Computed values

gas-phase reaction e + CH → H⁺ + C + 2e; B2GP-PLYP-D3(BJ)//ωB97X-D3(BJ) (remark: not checked against measurements); thermochemical threshold energy at 0 K 16.93 eV
gas-phase ion-pair formation e⁻ + WCl5(NHMe) → WCl4(NHMe)⁺ + Cl⁻ + e⁻; PBE0-D3(BJ)//ωB97X-D3(BJ) (remark: not checked against measurements); thermochemical threshold energy at 0 K 6.64 eV
the gas-phase dissociative ionization e⁻ + SnMe3(OiPr) → SnMe2(OiPr)⁺ + CH3 + 2 e⁻; r2SCAN-D4//ωB97X-D3(BJ) (remark: not checked against measurements); thermochemical threshold energy at 0 K 9.08 eV
dissociative attachment process e + HfOI → O⁻ + HfI in the gas phase; PBE0-D3(BJ)//ωB97X-D3(BJ) (remark: not checked against measurements); thermochemical threshold energy at 0 K 6.31 eV
Cl⁻ + Al(NCO)⁺ ion-pair channel of gas-phase AlCl(NCO) under electron impact; PBE0-D3(BJ)//ωB97X-D3(BJ) (remark: not checked against measurements); thermochemical threshold energy at 0 K 8.67 eV
gas-phase dissociative electron attachment e⁻ + 4-CF3C6H4NH2 → C7H4F3⁻ (SMILES FC(F)(F)c1cc[c]cc1) + NH2, parent molecule: 4-(trifluoromethyl)aniline; ωB97M-V//ωB97X-D3(BJ) (remark: not checked against measurements); thermochemical threshold energy at 0 K 2.96 eV
the gas-phase dissociative ionization e⁻ + SiMe2I → SiMe2⁺ + I + 2 e⁻; PBE0-D3(BJ)//ωB97X-D3(BJ) (remark: not checked against measurements); thermochemical threshold energy at 0 K 10.16 eV
gas-phase ion-pair formation e⁻ + Hf(OMe)4(NHMe2) → Hf(OMe)4⁻ + HNMe2⁺ + e⁻; PBE0-D3(BJ)//ωB97X-D3(BJ) (remark: not checked against measurements); thermochemical threshold energy at 0 K 9.45 eV
gas-phase dissociative electron attachment e⁻ + GaMe2(OH) → GaMe(OH) + CH3⁻; CCSD(T)//ωB97X-D3(BJ) (remark: not checked against measurements); thermochemical threshold energy at 0 K 3.16 eV
the gas-phase dissociative electron attachment e⁻ + Nb(NtBu)Cl → NbCl⁻ + NtBu; PBE0-D3(BJ)//ωB97X-D3(BJ) (remark: not checked against measurements; a ground state's spin is unsure); thermochemical threshold energy at 0 K 4.16 eV
reaction MoClI(g) + e⁻ → MoI⁺(g) + Cl(g) + 2e⁻; CCSD(T)//ωB97X-D3(BJ) (remark: not checked against measurements); thermochemical threshold energy at 0 K 11.60 eV
dissociative attachment process e + WBr6 → Br⁻ + WBr5 in the gas phase; ωB97M-V//ωB97X-D3(BJ) (remark: not checked against measurements; far from the other functionals); thermochemical threshold energy at 0 K -2.27 eV